DFT results

Within DFT (r2SCAN), Nb6RuZn (I4/mmm, No. 139) is found to have an average net Bader charge per Nb atom of 0.33 e, an average net Bader charge per Ru atom of -1.48 e and an average net Bader charge per Zn atom of -0.48 e. Within DFT (r2SCAN), YAg2Zn10 (Fmmm, No. 69) is found to have an average net Bader charge per Y atom of 1.65 e, an average net Bader charge per Ag atom of -0.45 e and an average net Bader charge per Zn atom of -0.07 e. Hf2Rh5AlB2 (P4/mbm) was studied in DFT (r2SCAN), where its average net Bader charge per Hf atom equals 1.83 e, its average net Bader charge per Rh atom equals -1.01 e, its average net Bader charge per Al atom equals 1.82 e and its average net Bader charge per B atom equals -0.22 e. Within DFT (r2SCAN), La2ZnO4 (Pnma, No. 62) is found to have an average net Bader charge per La atom of 2.14 e, an average net Bader charge per Zn atom of 1.16 e and an average net Bader charge per O atom of -1.36 e. Within DFT (r2SCAN), rutile germanium dioxide (P4_2/mnm, No. 136) is found to have an average net Bader charge per Ge atom of 2.60 e and an average net Bader charge per O atom of -1.30 e. Within DFT (r2SCAN), Sc2(SO4)3 (scandium sulfate) (R-3c, No. 167) is found to have an average net Bader charge per Sc atom of 2.25 e, an average net Bader charge per S atom of 4.17 e and an average net Bader charge per O atom of -1.42 e. Zr2Si (dizirconium silicide) (P-62m, No. 189) was studied in DFT (r2SCAN), where its average net Bader charge per Zr atom equals 1.03 e and its average net Bader charge per Si atom equals -2.07 e. Within DFT (r2SCAN), Ba3(BH4)3(BO3) (Cmc2_1, No. 36) is found to have an average net Bader charge per Ba atom of 1.63 e, an average net Bader charge per H atom of -0.66 e, an average net Bader charge per B atom of 1.94 e and an average net Bader charge per O atom of -1.59 e. Within DFT (r2SCAN), AgZnF5 (P-1) is found to have an average net Bader charge per Ag atom of 1.54 e, an average net Bader charge per Zn atom of 1.58 e and an average net Bader charge per F atom of -0.62 e. Within DFT (r2SCAN), CsNaAu2 (Pnma, No. 62) is found to have an average net Bader charge per Cs atom of 0.75 e, an average net Bader charge per Na atom of 0.81 e and an average net Bader charge per Au atom of -0.78 e. MgTa2Pt9 (P4/mmm, No. 123) was studied in DFT (r2SCAN), where its average net Bader charge per Mg atom equals 1.65 e, its average net Bader charge per Ta atom equals 1.87 e and its average net Bader charge per Pt atom equals -0.60 e. MnSb2O4 (P4_2/mbc, No. 135) was studied in r2SCAN+U, where its average net Bader charge per Mn atom equals 1.55 e, its average net Bader charge per Sb atom equals 1.89 e and its average net Bader charge per O atom equals -1.33 e.